Computed values

According to r2SCAN+rVV10, Ag$_{2}$GeTe$_{3}$ (Imm2) has a L* of 60, an a* of 0.00, a colour coordinate b* of -4 and a CIELAB chroma of 4.